Compound, Space group, Case, Theory, Remark, Magnetic moment per atom [Bohr magnetons per atom]
PtMn2Ge, P4/mmm, -, HSE06, -, 2.14
WCr3Sb8, P422, (110) plane strained biaxially by -3.6%, optB88-vdW, -, 0.64
FeIrSrB2, I-4m2, -, HSE06, -, 0.48
InMn2CuTe4, I-42m, -, PBEsol, -, 0.00
NiCs2F5, P4/mmm, uniaxially strained by -2.4% along [001], r2SCAN, -, 0.00
Ti2Co, I4/mmm, at 2 GPa, OFR2, -, 0.14
PtMn3, P63/mmc, at the lattice parameters of Mn3Pb, HSE06, -, 3.48
Mn3Nb2Ge, R-3m, -, LDA, -, 0.46
ZnMoF6, R-3, -, WC, -, 0.25
FePrSi, P4/nmm, -, PBEsol+SOC, -, 0.62
Fe3Ag3O4, R-3m, on the lattice of Ag3Au3O4, PBEsol+SOC, -, 1.10
VMgCaI6, P312, (0001) plane strained biaxially by +1%, r2SCANh, -, 0.33
VMg3O4, P2/c, (100) plane strained biaxially by -3.6%, mTASK, -, 0.00
Ti3IrCo2, P4/mmm, -, PBEsol, -, 0.24
Al4Ir6FeMn, C2/m, -, PBEsol, -, 0.73
GaRh2Mn, Fm-3m, uniaxially strained by -1.5% along [001], r2SCAN, -, 1.09
LiMnBr4, I-4, -, r2SCAN, -, 0.00
RhNaF6, R-3, -, r2SCAN+D3(BJ)-ATM, -, 0.25
Fe2Si, P-3m1, +0.75% [0001]/[11-20] shear strain, HSE12s, -, 1.87
Bi2Mn2Sr, P-3m1, at the lattice parameters of CaMn2Bi2, HSE06, -, 2.00
AlTiZr2, Fm-3m, -, HSE06, -, 0.67
Sr3MgCo2O6, C2, -, PBEsol, not the ground state, 0.50
CoMn2Si, F-43m, at the lattice parameters of Mn2RuSi, HISS, -, 2.34
Ag4TiY, Cmmm, -, r2SCAN, -, 0.21